Formula; Symmetry; Theory; Width of the hyperbolic region [eV]; Mean imaginary dielectric constant ε₂ due to interband transitions at wavelengths of 800 to 2500 nm
Sr3Pd2Ag9; Immm; r2SCAN; 0.00; 29